Computed values

Crystal; Symmetry; Method; Result
La5InGe2; I4/mcm; r2SCAN; "magnetic moment at the In site -0.05 μB; magnetic moment at the Ge site -0.04 μB"
ZnBa₂Si₃; Fmmm; r2SCAN; "plasma energy ħω_p 2.62 eV; r.m.s. Fermi speed 3.65 ×10⁵ m/s; product of resistivity and mean free path 28.2 ×10⁻¹⁶ Ω m²; smallest intraband plasma frequency 1.54 eV; largest principal value of ω_p 3.19 eV; product of resistivity and electron mean free path along the most favourable axis 19.7 ×10⁻¹⁶ Ω m²"